First-principles data

When the (101) surface of W3B2 (P4/mbm) (9.7 Å film) is calculated with optPBE-vdW, the work function is 4.5 eV.